Simulation summary

According to optB88-vdW//rev-vdW-DF2, PhMe adsorbed on Mo(110) (remark: the same calculation in rev-vdW-DF2 missed its lab check) has an adsorption energy (negative if bound) of -2.39 eV and a formation energy (against CH4(g) and H2(g)) of 4.41 eV.